compound & space group & theory & result \\
\hline
Mg$_6$Pd$_5$Zn & Immm, #71 & r2SCAN & ħω_p 6.44 eV; Fermi velocity v$_F$ (rms) 8.76 ×10⁵ m/s; interconnect figure of merit ρλ 11.1 ×10⁻¹⁶ Ω m²; minimum unscreened plasma frequency 6.07 eV; largest principal plasma frequency 7.04 eV; resistivity–mean free path product along the best axis 9.75 ×10⁻¹⁶ Ω m² \\
Ba$_2$In$_3$Al$_4$Sn & P$\bar{4}$m2, #115 & r2SCAN & ħω_p 4.52 eV; Fermi velocity v$_F$ (rms) 9.22 ×10⁵ m/s; interconnect figure of merit ρλ 24.1 ×10⁻¹⁶ Ω m²; minimum unscreened plasma frequency 1.81 eV; largest principal plasma frequency 5.38 eV; resistivity–mean free path product along the best axis 17.2 ×10⁻¹⁶ Ω m² \\
CaRh$_2$Ga & P6$_3$/mmc, #194 & r2SCAN & ħω_p 3.32 eV; Fermi velocity v$_F$ (rms) 4.12 ×10⁵ m/s; interconnect figure of merit ρλ 20.0 ×10⁻¹⁶ Ω m²; minimum unscreened plasma frequency 2.73 eV; largest principal plasma frequency 4.25 eV; resistivity–mean free path product along the best axis 13.2 ×10⁻¹⁶ Ω m² \\
LaIrP & I4$_1$md, #109 & r2SCAN & ħω_p 3.15 eV; Fermi velocity v$_F$ (rms) 3.88 ×10⁵ m/s; interconnect figure of merit ρλ 20.0 ×10⁻¹⁶ Ω m²; minimum unscreened plasma frequency 2.81 eV; largest principal plasma frequency 3.31 eV; resistivity–mean free path product along the best axis 17.9 ×10⁻¹⁶ Ω m² \\
Sc4TiZn5 & P4/mmm & r2SCAN & ħω_p 3.50 eV; Fermi velocity v$_F$ (rms) 3.58 ×10⁵ m/s; interconnect figure of merit ρλ 15.3 ×10⁻¹⁶ Ω m²; minimum unscreened plasma frequency 3.30 eV; largest principal plasma frequency 3.60 eV; resistivity–mean free path product along the best axis 14.7 ×10⁻¹⁶ Ω m² \\
Y6Ge3AsS2 & C2/m & r2SCAN & ħω_p 2.48 eV; Fermi velocity v$_F$ (rms) 3.88 ×10⁵ m/s; interconnect figure of merit ρλ 33.7 ×10⁻¹⁶ Ω m²; minimum unscreened plasma frequency 1.92 eV; largest principal plasma frequency 2.78 eV; resistivity–mean free path product along the best axis 28.8 ×10⁻¹⁶ Ω m² \\
Zr3Pd2Al4 & C2/m & r2SCAN & ħω_p 2.96 eV; Fermi velocity v$_F$ (rms) 3.01 ×10⁵ m/s; interconnect figure of merit ρλ 18.1 ×10⁻¹⁶ Ω m²; minimum unscreened plasma frequency 2.53 eV; largest principal plasma frequency 3.53 eV; resistivity–mean free path product along the best axis 12.9 ×10⁻¹⁶ Ω m² \\
Ba2Pd6InBi & C2/m & r2SCAN & ħω_p 2.52 eV; Fermi velocity v$_F$ (rms) 3.48 ×10⁵ m/s; interconnect figure of merit ρλ 29.9 ×10⁻¹⁶ Ω m²; minimum unscreened plasma frequency 1.90 eV; largest principal plasma frequency 2.83 eV; resistivity–mean free path product along the best axis 23.7 ×10⁻¹⁶ Ω m² \\
La$_5$Ru$_3$Ge$_2$ & I2$_1$3, #199 & r2SCAN & ħω_p 1.72 eV; Fermi velocity v$_F$ (rms) 1.58 ×10⁵ m/s; interconnect figure of merit ρλ 30.1 ×10⁻¹⁶ Ω m² \\
Ni3Ir & Pm-3m & r2SCAN & ħω_p 6.27 eV; Fermi velocity v$_F$ (rms) 3.61 ×10⁵ m/s; interconnect figure of merit ρλ 5.55 ×10⁻¹⁶ Ω m²; degree of spin polarization of the current 18 % \\
Ba$_4$PdIn & C2/c, #15 & r2SCAN & ħω_p 1.44 eV; Fermi velocity v$_F$ (rms) 2.36 ×10⁵ m/s; interconnect figure of merit ρλ 61.6 ×10⁻¹⁶ Ω m²; minimum unscreened plasma frequency 1.25 eV; largest principal plasma frequency 1.69 eV; resistivity–mean free path product along the best axis 44.9 ×10⁻¹⁶ Ω m² \\
Mg$_5$In$_2$Sn & I4/mmm, #139 & r2SCAN & ħω_p 6.92 eV; Fermi velocity v$_F$ (rms) 10.5 ×10⁵ m/s; interconnect figure of merit ρλ 11.5 ×10⁻¹⁶ Ω m²; minimum unscreened plasma frequency 5.87 eV; largest principal plasma frequency 7.39 eV; resistivity–mean free path product along the best axis 10.4 ×10⁻¹⁶ Ω m² \\
La4AlSn8 & Pmm2 & r2SCAN & ħω_p 2.74 eV; Fermi velocity v$_F$ (rms) 5.29 ×10⁵ m/s; interconnect figure of merit ρλ 37.8 ×10⁻¹⁶ Ω m²; minimum unscreened plasma frequency 1.08 eV; largest principal plasma frequency 3.49 eV; resistivity–mean free path product along the best axis 23.0 ×10⁻¹⁶ Ω m² \\
La$_2$Mg$_3$Co$_2$Al & Cm, #8 & r2SCAN & ħω_p 3.04 eV; Fermi velocity v$_F$ (rms) 3.47 ×10⁵ m/s; interconnect figure of merit ρλ 19.7 ×10⁻¹⁶ Ω m²; minimum unscreened plasma frequency 2.62 eV; largest principal plasma frequency 3.60 eV; resistivity–mean free path product along the best axis 14.2 ×10⁻¹⁶ Ω m² \\
Zr3Si & Pnma & r2SCAN & ħω_p 2.25 eV; Fermi velocity v$_F$ (rms) 2.28 ×10⁵ m/s; interconnect figure of merit ρλ 23.8 ×10⁻¹⁶ Ω m²; minimum unscreened plasma frequency 1.83 eV; largest principal plasma frequency 2.50 eV; resistivity–mean free path product along the best axis 19.7 ×10⁻¹⁶ Ω m² \\
CaLaMg$_{10}$ & Pmmm, #47 & r2SCAN & ħω_p 3.63 eV; Fermi velocity v$_F$ (rms) 4.92 ×10⁵ m/s; interconnect figure of merit ρλ 20.3 ×10⁻¹⁶ Ω m²; minimum unscreened plasma frequency 2.98 eV; largest principal plasma frequency 4.40 eV; resistivity–mean free path product along the best axis 14.6 ×10⁻¹⁶ Ω m² \\
MgNi$_7$P$_2$ & I4/mmm, #139 & r2SCAN & ħω_p 3.86 eV; Fermi velocity v$_F$ (rms) 4.10 ×10⁵ m/s; interconnect figure of merit ρλ 14.9 ×10⁻¹⁶ Ω m²; minimum unscreened plasma frequency 3.81 eV; largest principal plasma frequency 3.98 eV; resistivity–mean free path product along the best axis 14.9 ×10⁻¹⁶ Ω m² \\
CaMgZnIn & F$\bar{4}$3m, #216 & r2SCAN & ħω_p 6.06 eV; Fermi velocity v$_F$ (rms) 11.1 ×10⁵ m/s; interconnect figure of merit ρλ 14.9 ×10⁻¹⁶ Ω m² \\
HfPdAs & I4/mmm, #139 & r2SCAN & ħω_p 3.55 eV; Fermi velocity v$_F$ (rms) 4.80 ×10⁵ m/s; interconnect figure of merit ρλ 19.7 ×10⁻¹⁶ Ω m²; minimum unscreened plasma frequency 3.44 eV; largest principal plasma frequency 3.75 eV; resistivity–mean free path product along the best axis 17.3 ×10⁻¹⁶ Ω m² \\
LaRh6SiAs3 & P-6m2 & r2SCAN & ħω_p 3.33 eV; Fermi velocity v$_F$ (rms) 3.73 ×10⁵ m/s; interconnect figure of merit ρλ 17.5 ×10⁻¹⁶ Ω m²; minimum unscreened plasma frequency 3.28 eV; largest principal plasma frequency 3.35 eV; resistivity–mean free path product along the best axis 17.4 ×10⁻¹⁶ Ω m² \\
LaYNiPt & Amm2, #38 & r2SCAN & ħω_p 4.30 eV; Fermi velocity v$_F$ (rms) 4.71 ×10⁵ m/s; interconnect figure of merit ρλ 13.2 ×10⁻¹⁶ Ω m²; minimum unscreened plasma frequency 3.40 eV; largest principal plasma frequency 4.86 eV; resistivity–mean free path product along the best axis 11.0 ×10⁻¹⁶ Ω m² \\
Zr4AlSi & P4/mcc & r2SCAN & ħω_p 3.36 eV; Fermi velocity v$_F$ (rms) 3.44 ×10⁵ m/s; interconnect figure of merit ρλ 16.0 ×10⁻¹⁶ Ω m²; minimum unscreened plasma frequency 3.09 eV; largest principal plasma frequency 3.84 eV; resistivity–mean free path product along the best axis 13.1 ×10⁻¹⁶ Ω m² \\
SrIr$_2$GeSi & P4/nmm, #129 & r2SCAN & ħω_p 3.87 eV; Fermi velocity v$_F$ (rms) 4.78 ×10⁵ m/s; interconnect figure of merit ρλ 17.0 ×10⁻¹⁶ Ω m²; minimum unscreened plasma frequency 1.75 eV; largest principal plasma frequency 4.58 eV; resistivity–mean free path product along the best axis 12.3 ×10⁻¹⁶ Ω m² \\
BiTiS$_2$ & P2/c, #13 & r2SCAN & ħω_p 4.78 eV; Fermi velocity v$_F$ (rms) 5.89 ×10⁵ m/s; interconnect figure of merit ρλ 14.2 ×10⁻¹⁶ Ω m²; minimum unscreened plasma frequency 3.96 eV; largest principal plasma frequency 5.17 eV; resistivity–mean free path product along the best axis 12.6 ×10⁻¹⁶ Ω m² \\